a-InGaZnO₄ at a low density of 5.24 g/cm³, O atom (bonded to 1 In and 2 Zn; 2.93 Å from the defect) at interstitial H (charge -1; as H on metal; nearest metals Zn at 1.7 Å, Zn at 1.8 Å, Zn at 3.5 Å, Ga at 3.6 Å and In at 3.7 Å) by DFT-r2SCAN (remark: not checked against measurements; a learned potential made the glass; usually not the lowest form at this charge; includes a lasting rearrangement of the glass; without the cell's charged background, about 0.2 eV higher per unit of positive charge; with the core hole its sign may differ) => initial-state chemical shift of the O 1s binding energy from its mean in the defect-free film -0.39 eV, initial-state chemical shift of the O 1s XPS binding energy from the same atom's defect-free value -0.36 eV
amorphous In-Ga-Zn-O (In:Ga:Zn = 3:1:2), O atom (of a hydroxyl; neighbours Ga at 1.89 Å (which has 4 O), In at 2.13 Å (5 O); H at 0.977 Å; 0.98 Å from the defect) at interstitial H (charge -1; as a hydroxyl; nearest metals Ga at 2.4 Å, In at 2.6 Å, In at 2.7 Å, Zn at 3.3 Å and In at 3.6 Å) by DFT-r2SCAN (remark: not checked against measurements; a learned potential made the glass; it may ionize in a larger cell; metals trap two of the electrons, and in HSE06 such forms are almost never as stable as charge +1; without the cell's charged background, about 0.2 eV higher per unit of positive charge; with the core hole its sign may differ) => initial-state chemical shift of the O 1s binding energy from its mean in the defect-free film 1.06 eV, initial-state chemical shift of the O 1s XPS binding energy from the same atom's defect-free value 0.98 eV